Q: What does DFT-PBEsol give for C substituting for N (site 1 of 3) in ZrNb₂N₃ (zirconium niobium nitride) in P-6m2 (substitution level 1/24)?
A: The density of states within about 0.4 eV of the Fermi level is 0.304 states/eV per atom.

Task: estimate the DFT (LDA) result for a 2D sheet of HfZr₂TiS₈ (hafnium zirconium titanium sulfide) in Pm (2 monolayers).
Answer: ionization potential 6.39 eV

Q: What does r2SCAN-L give for Cl substituting for Te in Zr7Te in Fm-3m (1 in 4)?
A: The density of states within about 0.4 eV of the Fermi level is 1.227 states/eV per atom.

Q: What does DFT-HSE06 give for a (10-10) film of Au5Ag (about 9 Å thick ({11-20} on the underlying hexagonal axes))?
A: The density of states within about 0.2 eV of the Fermi level is 0.217 states/eV per atom.

Task: estimate the AM05 result for Ir substituting for Ru in Ca₂RuNiGe₂ (calcium ruthenium nickel germanide) in P-4m2 (substitution level 1/4) (remark: doubtful: it includes the strain energy of another functional's geometry).
Answer: substitution energy -0.33 eV

Q: What does LDA+U give for a 2D sheet of Ta₂Cr₂O₁₁ (tantalum chromium oxide) in R-3m (2 monolayers)?
A: The ionization potential is 8.50 eV.

Q: What does DFT-HSE06 give for NbP₂Si₂Ta in P4mm?
A: The density of states within about 0.4 eV of the Fermi level is 0.182 states/eV per atom.

Q: What does HSE03 give for the intermetallic Y₄Au₅In (110) surface in P4/mmm (slab thickness = 7.5 Å)?
A: The computed band gap is 0.00 eV.

Task: estimate the DFT (LDA) result for intermetallic HfZrIr₄ in F-43m.
Answer: formation energy -0.67 eV per atom

Q: What does r2SCAN+rVV10 give for the (10-10) surface of NiIn6Bi2 in P-62m (6.9 Å film)?
A: The work function is 4.28 eV.

Task: estimate the DFT-r2SCAN result for a neutral Ba-site vacancy (12-fold site) in Ba₃Nb₂S₇ (barium niobium sulfide) in I4/mmm (24 atoms/cell).
Answer: mean outward shift of the defect site's first shell of neighbours 0.013 Å and largest shift of a host atom 0.056 Å

Task: estimate the MS-PBEl result for Fe substituting for vanadium (8-fold site) in intermetallic V₃Ag₂ in I4/mmm (substitution level 1/15) (remark: doubtful: it includes the strain energy of another functional's geometry).
Answer: substitution energy 0.41 eV